TaRu5Si4 (P4/mmm); WC; computed band gap: 0.00 eV
tetragonal W3Cr5 (P4/mmm, #123), in the V3Cr5 lattice; DFT (LDA); computed band gap: 0.00 eV